Calculated properties

## TaMo3S7Se (No. 156), As at the S position (site 3 of 7), sublattice concentration 1/28
r²SCAN+D3(BJ) results
unit cell dimension a: 3.224 Å
lattice parameter c: 24.86 Å
average distance from the dopant site to its 3 nearest neighbors: 2.602 Å
ΔV_atom/V_atom: 0.332 %

## YWB4 (Pbam), Hf substituting for Y, 1 in 8
MS0 results
calculated energy of the lowest unoccupied state relative to the highest occupied state: 0.000 eV

## cadmium selenide (No. 59)
HSE06 results
unit cell dimension a: 4.366 Å
unit-cell edge length b: 13.42 Å
lattice parameter c: 6.492 Å
crystal density: 5.013 g/cm³
mean nearest-neighbour (NN) spacing: 2.646 Å
shortest nearest-neighbor distance: 2.635 Å
experiment: CdSe (P63mc): density = 5.653 g/cm³

## theta-Al2Cu (No. 140)
LAK results
near-Fermi-level density of states (DOS, window half-width ≈ 0.4 eV): 0.318 states/eV per atom

## Hf2ZrSe2Te4 (No. 156), P at the Se position (next to 3 Zr), sublattice concentration 1/8
rVV10 results
near-Fermi-level density of states (DOS, window half-width ≈ 0.4 eV): 0.235 states/eV per atom

## (11-20)-oriented YScCS surface (No. 186), film thickness 8.9 Å
PBEsol results
valence band maximum below the vacuum level: 3.61 eV

## (1 0 1)-oriented Sc2Cu2Bi surface (No. 127), film thickness 10.0 Å
vdW-DF3-opt2 results
near-Fermi-level density of states (DOS, window half-width ≈ 0.2 eV): 0.700 states/eV per atom

## VMoSe3Te (No. 44)
rev-vdW-DF2 results
magnetic moment: 0.13 μB/atom

## (11-20)-oriented Ba2AuP surface (No. 160), film thickness 6.8 Å
HISS+SOC results
calculated lowest direct bandgap: 1.232 eV

## (11-20)-oriented platinum monoboride surface (No. 164), film thickness 4.6 Å
MGGAC results
remark: doubtful
E_vac − EF: 5.19 eV

## Ti5C4O (No. 166), Cl at the C position (site 1 of 2), sublattice concentration 1/16
r2SCAN results
energy of substitution: 1.35 eV

## RuZn2Si (No. 194)
PET-OMat-S (machine-learned potential) results
softest optical mode frequency at q = 0 (negative if unstable): 92.44 cm-1

## HfIrSb (P-42m)
HSE06 results
enthalpy of formation: -0.85 eV atom⁻¹

## CaPtCuGa2 (No. 119), neutral Ga-on-Cu antisite, 25-site supercell
HSE06 results
near-Fermi-level density of states (DOS, window half-width ≈ 0.4 eV): 0.374 states/eV per atom

## AgMnO4 (P21/c), (010) surface, 8.3 Å film
r²SCAN+rVV10 results
electron affinity: 5.68 eV

## Fe6CoPtNi4 (No. 8), neutral Pt-on-Ni antisite (site 1 of 4), 36 atoms per supercell, pure elements as reference
r2SCAN results
defect formation enthalpy ΔHf: -0.46 eV

## MgIr2O6 (No. 136)
vdW-DF3-opt1 results
calculated Eg: 0.00 eV

## Cu2HgSiSe4 (No. 31), Ge at the Si position, sublattice concentration 1/4
PET-MAD-S 1.6+D3(BJ) (machine-learned potential) results
energy of substitution: 0.50 eV

## KGeVCl6 (P312)
r²SCAN+rVV10 results
remark: doubtful
hole eff. mass (directional harmonic avg.): 3.013 m_0

## Zn6S3Se2Te (No. 21), neutral S vacancy defect (site 1 of 2), 24 atoms per supercell, pure elements as reference
r2SCAN results
defect formation enthalpy ΔHf: 3.96 eV

## La2Pd3AuP4 (No. 115), neutral P-on-Au antisite, 40-site supercell
PBEsol results
near-Fermi-level density of states (DOS, window half-width ≈ 0.4 eV): 0.355 states/eV per atom

## Ag7In2Sn (Cm)
PET-OMat-S (machine-learned potential) results
isotropic aggregate VS: 1.189 km s⁻¹
Debye temperature from elastic wave velocities: 148.8 K

## ScFeAl2 (P4/mmm), (110) surface, 6.2 Å film
rMS-RPBEl results
near-Fermi-level density of states (DOS, window half-width ≈ 0.2 eV): 0.720 states/eV per atom
maximum local spin moment: 2.308 Bohr magnetons

## Ca2Pd (No. 189)
r2SCAN results
unit cell dimension a: 7.923 Å
lattice parameter c: 4.457 Å
crystal density: 3.836 g/cm³
mean nearest-neighbour (NN) spacing: 3.082 Å
shortest nearest-neighbor distance: 2.987 Å

## BeZnTe2 (Cm)
PET-OMat-S (machine-learned potential) results
isotropic shear modulus μ (Hill approximation): 28.35 GPa
isotropic Young's modulus in the Voigt–Reuss–Hill (VRH) scheme: 71.24 GPa
isotropic Poisson ratio (VRH): 0.257
longitudinal sound speed in the polycrystalline material: 4.063 km s⁻¹
isotropic aggregate VS: 2.325 km s⁻¹
Debye temperature from elastic wave velocities: 259.3 K

## cobalt distannide (No. 140), Pt at the Sn position, sublattice concentration 1/16
r2SCAN results
unit cell dimension a: 6.282 Å
lattice parameter c: 5.392 Å
average distance from the dopant site to its 15 nearest neighbors: 3.089 Å
ΔV_atom/V_atom: -1.604 %

## hcp Sn (P63/mmc), (10-10) surface, 11.7 Å film
PET-OMAD-S (machine-learned potential) results
E_surf: 0.32 J/m^2
experiment: Sn (I41/amd): mean surface energy = 0.68 J/m² (at the melting point)

## Ba2PtAuAl4 (No. 38)
PBEsol results
remark: without LO-TO splitting
maximum zone-center phonon frequency (no LO-TO splitting): 336 cm-1

## Ca2MnBr6, Se substituting for Br (next to 2 Ca and 1 Mn) in a sheet, 1 in 18
PBEsol results
calculated width of the largest electronic gap close to EF: 0.795 eV
calculated energy of the lowest unoccupied state relative to the highest occupied state: 0.784 eV

## BaGa2Ge2 (No. 164)
MACE-MPA-0 (machine-learned potential) results
enthalpy of formation: -0.34 eV atom⁻¹

## (1 0 0)-oriented ordered Cd0.2Hg0.8Se0.6Te0.4 surface (No. 44), film thickness 4.5 Å
HSEsol results
calculated Eg: 1.80 eV

## Ta2MoIr3 (No. 26)
vdW-DF2 results
near-Fermi-level density of states (DOS, window half-width ≈ 0.4 eV): 0.620 states/eV per atom